Calculated properties

Task: estimate the r2SCAN result for Mg₂ZrS₄ in P4₁22, no. 91.
Answer: mean Bader charge (Mg) 1.70 e, mean Bader charge (Zr) 2.26 e and mean Bader charge (S) -1.41 e